First-principles data

Q: What does PBEsol give for VPd2Cd [Cmmm]?
A: The density of states within about 0.4 eV of the Fermi energy is 0.748 states/eV per atom and the maximum zone-centre vibrational frequency of the computational cell is 276.6 cm⁻¹.

Q: What does PBEsol give for Sr4ZnO5 [I4/mmm] (remark: without LO-TO splitting)?
A: The highest-frequency Γ mode without LO–TO splitting is 643 cm⁻¹.